DFT results

Ca4ClHN2 (R-3m) by DFT (r2SCAN) → effective mass of electrons 0.82 m_e
Sc4Ir3 (R-3m), -0.5% uniaxial strain along [11-20] by DFT (PBEsol) → atomic volume 18 Å^3/atom